Relaxed structures from a DFT study of N on Si's site near the interface of SiO2 on Si(001)

They can include metastable forms and reference structures, such as a clean host or a free molecule. Learned potentials proposed many of the starting structures, and made any amorphous part.

A periodic cell (H6NO86Si165, charge -1), relaxed in r2SCAN:
258
Lattice="12.1738 0 0 0 12.1738 0 -0.3008 0.1299 29.8115" pbc="T T T"
O 6.078 6.147 0.06
Si 9.392 11.264 0.13
O 3.817 1.375 0.248
O 1.327 8.036 0.233
O 10.407 10.041 0.429
Si 2.292 0.818 0.572
Si 4.533 5.977 0.648
Si 2.848 8.668 0.563
Si 7.121 10.647 0.611
Si 5.25 2.054 0.698
Si 7.57 6.675 0.651
Si 11.932 7.573 0.698
Si 11.914 3.888 0.784
Si 9.557 3.272 0.916
O 9.957 0.259 1.082
N 4.093 7.582 1.297
Si 2.431 10.816 1.708
Si 10.966 9.383 1.848
Si 6.102 0.17 1.919
Si 7.182 8.636 1.882
Si 1.112 2.362 1.963
Si 4.709 3.966 1.99
Si 8.394 4.964 2.034
Si -0.022 5.805 2.125
Si 9.674 1.384 2.247
Si 5.095 7.957 2.826
Si 0.539 10.342 3.149
Si 4.181 11.589 3.152
Si 2.883 3.19 3.3
Si 1.849 6.616 3.312
Si 9.054 9.064 3.272
Si 7.801 0.681 3.436
Si 6.575 4.286 3.352
Si 10.219 5.52 3.4
Si 11.576 1.767 3.485
Si 3.512 1.248 4.535
Si 5.823 6.208 4.47
Si 1.042 8.445 4.546
Si 4.652 9.682 4.455
Si 8.424 10.918 4.628
Si 10.832 3.653 4.721
Si 9.585 7.319 4.742
Si 12.11 12.051 4.695
Si 7.147 2.484 4.752
Si 2.241 4.893 4.77
Si 7.664 6.732 5.949
Si 2.865 9.113 5.913
Si 6.522 10.266 5.888
Si 1.746 0.59 5.994
Si 5.291 1.818 5.999
Si 4.134 5.492 5.989
Si 11.441 7.956 6.027
Si 10.227 11.521 6.027
Si 8.997 3.053 6.064
Si 0.455 4.247 6.101
Si 3.518 7.323 7.336
Si 2.325 10.929 7.337
Si 5.927 12.12 7.291
Si 9.614 1.196 7.37
Si 1.078 2.396 7.388
Si 4.733 3.662 7.356
Si 8.338 4.908 7.35
Si 12.034 6.115 7.388
Si 7.14 8.525 7.363
Si 10.809 9.731 7.424
Si 7.757 0.578 8.68
Si 11.428 1.808 8.746
Si 2.911 3.051 8.718
Si 6.549 4.248 8.736
Si 10.187 5.507 8.715
Si 1.705 6.705 8.723
Si 5.33 7.911 8.737
Si 0.488 10.367 8.729
Si 4.13 11.538 8.71
Si 8.968 9.119 8.755
Si 3.523 1.216 10.063
Si 7.182 2.415 10.07
Si 10.83 3.67 10.076
Si 2.323 4.875 10.089
Si 5.936 6.07 10.112
Si 9.577 7.282 10.12
Si 1.08 8.526 10.074
Si 4.737 9.738 10.094
Si 8.371 10.966 10.088
Si 12.046 12.184 10.111
Si 5.348 1.817 11.425
Si 9.008 3.063 11.441
Si 0.511 4.255 11.445
Si 11.43 7.902 11.438
Si 2.902 9.118 11.43
Si 10.205 11.585 11.446
Si 1.703 0.635 11.461
Si 4.121 5.471 11.503
Si 7.761 6.652 11.496
Si 6.554 10.37 11.454
Si 9.639 1.267 12.808
Si 4.767 3.612 12.834
Si -0.08 6.077 12.794
Si 3.489 7.326 12.841
Si 7.141 8.523 12.781
Si 10.787 9.736 12.766
Si 2.292 10.943 12.762
Si 5.949 12.201 12.82
Si 1.141 2.462 12.873
Si 8.397 4.83 12.9
Si 8.945 9.166 14.116
Si 0.461 10.305 14.088
Si 4.099 11.533 14.134
Si 7.787 0.724 14.151
Si 11.457 1.876 14.204
Si 10.311 5.481 14.173
Si 1.694 6.675 14.238
Si 5.329 7.955 14.163
Si 3.011 2.989 14.276
Si 6.536 4.2 14.274
Si 9.685 7.372 15.432
Si 8.33 11.043 15.427
Si -0.13 12.135 15.427
Si 5.943 6.144 15.49
Si 3.557 1.083 15.635
Si 10.89 3.689 15.635
Si 2.476 4.875 15.592
Si 1.022 8.524 15.558
Si 4.737 9.761 15.553
Si 7.119 2.37 15.748
Si 7.911 6.571 16.655
Si 10.24 11.415 16.715
Si 1.75 0.082 16.821
Si 2.802 9.327 16.833
Si 6.408 10.909 16.776
Si 8.857 3.535 16.895
Si 0.66 4.302 16.92
Si 11.22 8.44 16.88
Si 5.509 1.031 17.013
Si 4.277 5.556 17.024
O 8.252 5.043 17.145
O 10.689 9.932 17.252
O 2.288 10.795 17.338
O 0.382 5.759 17.599
H 4.764 4.329 17.724
H 9.99 0.121 17.889
O 7.818 7.605 17.918
O 1.27 0.749 18.23
O 1.038 3.333 18.185
O 3.054 8.402 18.184
O 6.861 10.148 18.176
O 9.2 3.093 18.441
O 11.333 7.831 18.395
Si 4.136 7.283 18.676
Si 11.693 6.33 18.837
Si 7.017 8.669 18.823
O 10.345 5.463 18.975
O 5.525 8.068 18.996
Si 1.592 2.09 19.053
Si 4.613 1.349 19.235
O 3.203 2.199 19.256
Si 9.659 4.143 19.598
O 4.322 12.038 19.864
O 5.635 2.133 20.23
O 0.397 6.302 20.174
O 3.722 6.696 20.164
O 7.85 8.833 20.198
O 0.805 1.99 20.466
O 10.776 3.421 20.479
O 8.411 4.634 20.472
H 2.138 11.043 20.69
O 6.095 5.749 20.821
O 8.025 1.511 21.137
H 2.441 7.933 21.062
O 8.713 11.181 21.127
Si 3.478 11.419 21.13
O 10.611 0.89 21.157
Si 11.553 2.219 21.193
Si 4.721 6.36 21.423
Si 8.152 9.714 21.522
Si 6.563 2.052 21.554
Si 7.285 4.946 21.561
Si 0.569 6.93 21.649
Si 9.133 0.461 21.679
O 1.728 8.052 21.698
O 4.239 10.126 21.734
O 11.362 7.629 22.089
O 6.722 3.546 22.157
O 5.059 7.714 22.225
O 3.384 0.374 22.292
O 6.762 9.806 22.329
O 4.056 5.236 22.372
O 9.264 9.067 22.478
O 0.872 5.668 22.619
Si 5.27 9.268 22.62
O 5.892 1.1 22.692
O 11.796 2.699 22.718
O 7.8 5.867 22.792
O 10.021 4.651 23.199
Si 10.44 8.277 23.23
O 9.09 0.522 23.297
Si 4.377 1.149 23.3
O 3.929 2.698 23.282
Si 3.927 4.257 23.659
Si 11.031 3.568 23.85
Si 8.992 5.703 23.88
O 9.751 7.106 24.126
Si 1.126 5.355 24.178
O 11.346 9.214 24.202
O 5.051 9.442 24.221
O 2.511 4.566 24.363
O 11.379 0.351 24.501
Si 9.897 0.983 24.615
O 10.1 2.584 24.731
O -0.048 4.372 24.731
O 5.1 4.538 24.746
O 4.318 0.452 24.769
O 1.16 6.758 24.965
O 1.777 12.052 25.04
O 4.875 7.074 25.176
O 8.45 5.14 25.283
Si 5.514 8.528 25.483
O 7.14 8.514 25.633
Si 0.294 12.261 25.656
Si 11.245 9.465 25.814
Si 3.16 0.123 25.865
O 9.116 0.49 25.917
Si 5.023 5.651 25.925
O 9.651 9.513 26.05
O -0.197 10.839 26.307
Si 1.167 7.431 26.439
O 2.345 8.539 26.516
O 0.412 1.436 26.596
O -0.241 8.224 26.612
Si 8.167 9.289 26.635
O 3.001 1.435 26.815
Si 7.836 5.101 26.776
O 6.374 5.792 26.787
O 7.527 10.765 26.847
O 3.346 11.02 26.842
O 3.77 5.285 26.859
O 4.903 9.015 26.899
O 7.517 3.582 27.206
Si 8.315 12.136 27.202
Si 3.403 9.469 27.323
Si 1.654 1.987 27.548
O 1.379 6.21 27.494
O 7.262 1.061 27.724
O 1.906 3.6 27.8
O 8.854 5.877 27.772
Si 2.537 5.126 27.887
O 8.363 8.474 28.012
Si 7.28 2.53 28.408
O 9.359 11.814 28.39
Si 8.93 7.16 28.809
O 1.307 1.181 28.911
O 3.156 9.253 28.901
O 5.866 2.649 29.207
H -0.161 4.298 29.19
H 6.065 10.574 29.156
O 3.14 5.604 29.324
O 10.486 7.379 29.307
O 8.544 2.745 29.381

A periodic cell (H6NO86Si165, charge -1), relaxed in r2SCAN:
258
Lattice="12.1738 0 0 0 12.1738 0 -0.3008 0.1299 29.8115" pbc="T T T"
Si 2.559 8.754 0.144
Si 9.333 11.204 0.129
O 3.867 1.3 0.236
O 5.58 6.676 0.26
Si 2.327 0.81 0.546
O 10.431 10.083 0.507
Si 3.947 6.745 0.612
Si 11.748 7.614 0.636
Si 7.24 6.733 0.689
Si 7.088 10.521 0.695
Si 5.291 1.967 0.771
Si 11.956 3.852 0.77
Si 9.563 3.3 0.902
O 9.82 0.314 0.968
Si 2.413 10.777 1.632
Si 6.116 0.076 1.942
Si 4.753 3.866 1.943
Si 10.911 9.366 1.924
Si 1.172 2.337 1.969
Si 8.334 4.985 1.976
Si 0.127 5.837 1.974
Si 7.088 8.572 2.06
Si 9.651 1.372 2.212
N 3.709 6.969 2.383
Si 0.573 10.313 3.135
Si 4.197 11.456 3.142
Si 2.133 6.592 3.217
Si 3.027 3.042 3.287
Si 6.591 4.168 3.342
Si 10.309 5.516 3.309
Si 5.122 7.718 3.277
Si 11.602 1.701 3.424
Si 9.026 9.026 3.357
Si 7.823 0.621 3.451
Si 1.229 8.447 4.494
Si 3.555 1.12 4.555
Si 10.888 3.62 4.645
Si 4.726 9.653 4.593
Si 2.434 4.804 4.705
Si 6.027 6.022 4.667
Si 9.692 7.257 4.741
Si 8.466 10.897 4.683
Si -0.016 12.021 4.692
Si 7.222 2.429 4.772
Si 1.793 0.529 6.013
Si 5.351 1.748 6
Si 0.543 4.248 5.998
Si 7.838 6.645 6.047
Si 11.586 7.879 5.969
Si 2.94 9.1 6.003
Si 6.597 10.249 5.971
Si 10.3 11.482 6.037
Si 9.089 3.006 6.055
Si 4.232 5.417 6.068
Si 1.154 2.393 7.339
Si 5.994 12.097 7.344
Si 9.7 1.164 7.378
Si 4.799 3.572 7.399
Si 8.458 4.823 7.41
Si -0.047 6.059 7.371
Si 3.588 7.272 7.375
Si 7.231 8.472 7.394
Si 10.922 9.668 7.386
Si 2.359 10.904 7.401
Si 7.838 0.559 8.7
Si 11.514 1.8 8.732
Si 2.96 3.005 8.736
Si 10.295 5.458 8.74
Si 1.769 6.658 8.742
Si 9.073 9.073 8.746
Si 4.187 11.51 8.743
Si 6.624 4.196 8.756
Si 5.409 7.867 8.759
Si 0.537 10.323 8.765
Si 3.569 1.181 10.091
Si 7.251 2.379 10.101
Si 10.914 3.632 10.102
Si 2.382 4.833 10.108
Si 6.003 6.024 10.126
Si 9.655 7.242 10.127
Si 1.133 8.479 10.094
Si 4.801 9.7 10.107
Si 8.457 10.931 10.079
Si -0.065 12.169 10.112
Si 5.401 1.791 11.439
Si 2.959 9.081 11.438
Si 6.626 10.341 11.449
Si 1.752 0.603 11.483
Si 9.073 3.043 11.46
Si 0.576 4.223 11.475
Si 4.179 5.438 11.515
Si 7.826 6.625 11.5
Si 11.487 7.87 11.463
Si 10.266 11.576 11.45
Si 9.691 1.247 12.824
Si 4.816 3.586 12.848
Si -0.03 6.047 12.819
Si 7.196 8.497 12.783
Si 10.84 9.72 12.768
Si 2.341 10.906 12.768
Si 6.004 12.17 12.821
Si 1.191 2.432 12.895
Si 8.451 4.812 12.912
Si 3.539 7.294 12.851
Si 8.992 9.156 14.119
Si 0.506 10.288 14.094
Si 4.145 11.508 14.132
Si 7.832 0.708 14.156
Si 11.5 1.864 14.224
Si 10.352 5.465 14.193
Si 5.375 7.939 14.166
Si 3.055 2.968 14.288
Si 6.581 4.19 14.28
Si 1.743 6.653 14.254
Si 9.719 7.363 15.442
Si 8.366 11.028 15.435
Si -0.09 12.118 15.433
Si 5.975 6.131 15.498
Si 3.59 1.06 15.631
Si 2.51 4.849 15.609
Si 1.055 8.508 15.56
Si 4.774 9.743 15.558
Si 7.154 2.357 15.744
Si 10.918 3.676 15.657
Si 7.938 6.567 16.664
Si 10.276 11.407 16.718
Si 1.779 0.072 16.834
Si 2.828 9.319 16.829
Si 6.437 10.9 16.78
Si 8.875 3.524 16.906
Si 0.682 4.299 16.933
Si 11.253 8.434 16.882
Si 5.539 1.028 16.997
Si 4.307 5.538 17.033
O 8.274 5.036 17.139
O 10.728 9.926 17.257
O 2.324 10.786 17.346
O 0.43 5.759 17.617
H 4.806 4.319 17.739
H 10.028 0.119 17.888
O 7.84 7.595 17.934
O 1.286 0.737 18.241
O 1.026 3.322 18.199
O 3.057 8.386 18.175
O 6.884 10.137 18.18
O 11.357 7.827 18.397
O 9.183 3.094 18.463
Si 4.137 7.27 18.673
Si 11.71 6.324 18.837
Si 7.02 8.657 18.827
O 10.364 5.45 18.936
O 5.527 8.058 18.975
Si 1.584 2.084 19.069
Si 4.626 1.387 19.198
O 3.197 2.205 19.254
Si 9.65 4.164 19.598
O 4.372 12.069 19.829
O 5.647 2.214 20.158
O 0.37 6.303 20.198
O 3.707 6.71 20.165
O 7.815 8.819 20.222
O 0.779 1.997 20.475
O 10.75 3.439 20.497
O 8.414 4.715 20.458
H 2.156 11.074 20.584
O 6.059 5.759 20.829
O 8.005 1.511 21.079
H 2.393 7.885 21.088
O 8.715 11.178 21.093
Si 3.471 11.48 21.07
O 10.585 0.897 21.156
Si 11.523 2.227 21.201
Si 4.708 6.417 21.433
Si 6.56 2.097 21.49
Si 8.125 9.733 21.523
Si 7.279 4.989 21.553
Si 9.1 0.464 21.652
Si 0.519 6.904 21.687
O 1.715 7.986 21.765
O 4.209 10.218 21.756
O 6.755 3.569 22.13
O 11.328 7.636 22.125
O 3.313 0.491 22.168
O 5.078 7.798 22.162
O 6.739 9.895 22.327
O 4.028 5.379 22.46
O 9.215 9.069 22.489
O 5.831 1.163 22.6
O 0.766 5.609 22.629
Si 5.251 9.339 22.607
O 11.723 2.7 22.734
O 7.758 5.909 22.799
O 3.882 2.829 23.144
Si 4.309 1.277 23.167
O 9.96 4.682 23.223
O 8.999 0.522 23.27
Si 10.392 8.293 23.252
Si 3.854 4.337 23.688
Si 10.937 3.562 23.859
Si 8.93 5.734 23.908
Si 1.013 5.327 24.196
O 9.701 7.131 24.159
O 11.268 9.264 24.214
O 5.004 9.446 24.205
O 2.429 4.6 24.397
O 11.276 0.411 24.492
O 4.229 0.627 24.643
Si 9.78 0.995 24.6
O 9.955 2.6 24.708
O -0.13 4.32 24.765
O 4.966 4.529 24.854
O 0.97 6.746 24.946
O 1.656 12.235 24.927
O 4.798 7.066 25.201
O 8.36 5.177 25.305
Si 5.437 8.528 25.473
Si 0.205 0.179 25.636
O 7.062 8.5 25.625
Si 3.064 0.287 25.709
Si 11.169 9.532 25.824
O 9.035 0.471 25.909
Si 4.914 5.67 26.014
O 9.573 9.547 26.08
O 2.266 8.578 26.284
O -0.247 10.909 26.278
Si 1.072 7.482 26.383
O 3.318 11.103 26.517
O 0.327 1.497 26.62
O 11.863 8.297 26.624
Si 8.072 9.303 26.624
O 2.919 1.538 26.737
Si 7.738 5.093 26.795
O 6.283 5.793 26.846
O 7.406 10.772 26.801
O 4.779 9.054 26.858
O 3.707 5.383 27.034
Si 3.261 9.596 27.067
O 7.438 3.564 27.201
Si 8.248 12.098 27.197
Si 1.596 2.057 27.541
O 1.313 6.315 27.489
O 7.264 1.049 27.77
O 1.827 3.674 27.832
O 8.711 5.878 27.823
Si 2.418 5.218 28.001
O 8.211 8.501 28.013
Si 7.296 2.523 28.435
O 9.28 11.666 28.363
O 2.781 9.639 28.594
Si 8.65 7.167 28.844
O 1.33 1.209 28.894
H -0.176 4.186 29.151
O 5.934 2.6 29.302
O 8.617 2.8 29.323
H 6.008 10.391 29.263
O 10.178 7.362 29.429
O 2.85 5.692 29.513
O 0.67 8.371 29.755

A periodic cell (H6NO86Si165, charge -1), relaxed in r2SCAN:
258
Lattice="12.1738 0 0 0 12.1738 0 -0.3008 0.1299 29.8115" pbc="T T T"
Si 9.334 11.267 0.144
O 3.81 1.4 0.25
O 5.632 6.426 0.296
Si 2.411 8.56 0.447
O 10.437 10.15 0.513
Si 2.301 0.797 0.568
Si 11.607 7.652 0.631
Si 5.248 2.055 0.717
Si 11.897 3.875 0.702
Si 7.24 6.76 0.736
Si 7.094 10.62 0.71
Si 4.127 5.87 0.754
Si 9.518 3.334 0.873
O 9.849 0.378 0.97
N 2.925 7.084 1.312
Si 2.438 10.773 1.677
Si 1.119 2.375 1.923
Si 12.105 5.847 1.937
Si 10.92 9.45 1.943
Si 6.105 0.189 1.953
Si 4.72 3.939 2.048
Si 8.335 5.038 1.976
Si 7.144 8.672 2.081
Si 9.646 1.442 2.205
Si 1.966 6.713 2.85
Si 0.576 10.412 3.133
Si 4.226 11.525 3.171
Si 2.919 3.123 3.293
Si 10.229 5.575 3.333
Si 5.262 7.984 3.319
Si 11.579 1.798 3.431
Si 6.604 4.359 3.402
Si 9.064 9.136 3.35
Si 7.82 0.727 3.452
Si 1.294 8.524 4.389
Si 3.584 1.215 4.544
Si 2.458 5.042 4.53
Si 10.894 3.72 4.655
Si 6.097 6.27 4.682
Si 9.715 7.367 4.741
Si 4.874 9.808 4.671
Si 8.483 11.003 4.687
Si -0.001 12.124 4.684
Si 7.218 2.545 4.762
Si 0.597 4.408 5.918
Si 11.649 7.971 5.913
Si 3.001 9.193 5.934
Si 1.814 0.639 5.993
Si 5.366 1.861 6.007
Si 4.256 5.57 5.978
Si 10.32 11.587 6.03
Si 9.095 3.112 6.059
Si 7.899 6.748 6.09
Si 6.658 10.425 6.054
Si 1.195 2.534 7.283
Si 4.802 3.718 7.344
Si -0.012 6.166 7.345
Si 3.611 7.38 7.341
Si 10.963 9.756 7.35
Si 6.041 0.074 7.395
Si 9.713 1.266 7.373
Si 8.502 4.924 7.432
Si 7.271 8.586 7.408
Si 2.394 10.988 7.352
Si 7.876 0.685 8.736
Si 11.551 1.918 8.69
Si 2.991 3.112 8.706
Si 6.636 4.301 8.733
Si 10.347 5.543 8.739
Si 1.804 6.754 8.72
Si 5.434 7.96 8.742
Si 9.122 9.164 8.74
Si 0.575 10.419 8.732
Si 4.209 11.601 8.726
Si -0.035 0.096 10.072
Si 3.591 1.274 10.065
Si 7.272 2.499 10.108
Si 10.956 3.719 10.1
Si 2.411 4.926 10.091
Si 6.024 6.117 10.115
Si 9.693 7.327 10.117
Si 1.164 8.573 10.072
Si 4.822 9.787 10.092
Si 8.492 11.02 10.072
Si 5.422 1.869 11.428
Si 11.524 7.95 11.448
Si 2.988 9.158 11.428
Si 6.655 10.416 11.432
Si 10.303 11.663 11.431
Si 1.779 0.684 11.46
Si 9.105 3.137 11.455
Si 0.617 4.299 11.468
Si 4.206 5.515 11.505
Si 7.858 6.702 11.487
Si 10.87 9.797 12.749
Si 6.028 0.067 12.808
Si 9.707 1.322 12.81
Si 4.833 3.655 12.841
Si 0.002 6.122 12.805
Si 3.563 7.365 12.844
Si 7.222 8.57 12.769
Si 2.365 10.982 12.754
Si 1.223 2.5 12.884
Si 8.482 4.891 12.911
Si 9.022 9.225 14.101
Si 0.534 10.341 14.081
Si 4.173 11.57 14.123
Si 7.854 0.764 14.155
Si 11.527 1.919 14.199
Si 10.389 5.533 14.184
Si 1.769 6.711 14.25
Si 5.407 7.997 14.153
Si 3.08 3.024 14.289
Si 6.608 4.24 14.269
Si 9.741 7.427 15.425
Si 8.39 11.081 15.437
Si -0.071 12.168 15.409
Si 5.999 6.178 15.48
Si 4.798 9.794 15.546
Si 3.619 1.112 15.635
Si 10.947 3.721 15.631
Si 2.519 4.899 15.609
Si 1.075 8.56 15.558
Si 7.169 2.405 15.751
Si 7.963 6.608 16.641
Si 10.307 11.456 16.713
Si 1.797 0.11 16.807
Si 2.855 9.36 16.824
Si 6.46 10.934 16.785
Si 8.912 3.569 16.882
Si 0.694 4.324 16.939
Si 11.267 8.479 16.883
Si 5.556 1.057 17.026
Si 4.33 5.578 17.011
O 8.328 5.086 17.127
O 10.764 9.979 17.26
O 2.35 10.83 17.332
O 0.384 5.774 17.615
H 4.828 4.356 17.713
H 10.066 0.173 17.881
O 7.852 7.63 17.91
O 1.271 0.764 18.206
O 1.049 3.354 18.212
O 3.087 8.424 18.17
O 6.886 10.156 18.185
O 9.244 3.12 18.427
O 11.343 7.853 18.393
Si 4.151 7.288 18.661
Si 7.029 8.671 18.822
Si 11.701 6.356 18.851
O 10.357 5.492 19.038
O 5.543 8.061 18.991
Si 1.579 2.088 19.062
Si 4.602 1.337 19.239
O 3.189 2.182 19.273
Si 9.664 4.153 19.613
O 4.314 12.009 19.832
O 3.706 6.677 20.128
O 0.425 6.358 20.176
O 7.832 8.802 20.214
O 5.593 2.112 20.264
O 0.768 1.962 20.462
O 10.758 3.412 20.506
O 8.383 4.601 20.465
H 2.113 11.007 20.603
O 6.05 5.676 20.804
O 10.561 0.861 21.14
O 7.971 1.452 21.135
H 2.413 7.948 21.121
Si 3.451 11.359 21.069
Si 11.515 2.183 21.195
O 8.681 11.13 21.155
Si 4.676 6.295 21.395
Si 6.523 2.006 21.583
Si 7.251 4.898 21.553
Si 8.095 9.674 21.55
O 4.186 10.035 21.644
Si 9.091 0.42 21.679
Si 0.534 6.933 21.677
O 1.746 7.991 21.814
O 11.33 7.671 22.068
O 6.709 3.5 22.177
O 5.024 7.639 22.213
O 3.353 0.278 22.262
O 3.986 5.154 22.312
O 6.687 9.767 22.33
O 9.174 9.009 22.529
O 0.729 5.638 22.628
Si 5.194 9.204 22.584
O 5.843 1.052 22.718
O 11.74 2.628 22.734
O 7.752 5.837 22.776
O 9.912 4.536 23.229
Si 10.381 8.229 23.237
O 9.038 0.494 23.294
Si 4.313 1.062 23.296
O 3.844 2.607 23.262
Si 3.836 4.176 23.602
Si 10.962 3.486 23.869
Si 8.922 5.643 23.882
O 9.743 7.012 24.102
Si 1.031 5.29 24.17
O 11.245 9.157 24.248
O 4.907 9.388 24.176
O 2.412 4.489 24.283
O 11.304 0.22 24.506
Si 9.845 0.902 24.627
O -0.13 4.308 24.743
O 4.992 4.469 24.702
O 4.217 0.336 24.754
O 10.076 2.494 24.778
O 1.077 6.666 24.997
O 4.743 7.005 25.103
O 1.683 11.88 25.065
O 8.338 5.15 25.294
Si 5.366 8.46 25.433
O 6.994 8.482 25.567
Si 0.199 12.111 25.675
O 9.047 0.42 25.919
Si 4.87 5.589 25.869
Si 11.105 9.357 25.863
Si 3.073 12.165 25.865
O 9.509 9.395 26.095
O 11.846 10.722 26.361
Si 1.036 7.337 26.469
O 2.184 8.478 26.516
O 0.316 1.284 26.609
O 11.782 8.093 26.635
Si 7.982 9.264 26.601
O 2.914 1.325 26.779
Si 7.676 5.082 26.764
O 3.594 5.234 26.771
O 6.196 5.73 26.768
O 7.38 10.761 26.768
O 4.763 8.895 26.872
O 3.253 10.917 26.896
O 7.415 3.544 27.16
Si 8.22 12.081 27.192
Si 3.275 9.347 27.337
Si 1.567 1.87 27.514
O 1.271 6.137 27.546
O 1.76 3.49 27.68
O 7.224 1.038 27.751
Si 2.409 4.994 27.84
O 8.605 5.891 27.814
O 8.03 8.491 28.009
Si 7.243 2.522 28.396
O 9.249 11.681 28.367
Si 8.542 7.183 28.835
O 1.291 1.104 28.913
O 3.025 9.018 28.913
H -0.203 4.224 29.094
O 5.849 2.654 29.222
O 8.524 2.806 29.331
O 3.065 5.263 29.289
H 6.019 10.507 29.271
O 10.069 7.453 29.38
O 0.544 8.41 29.774
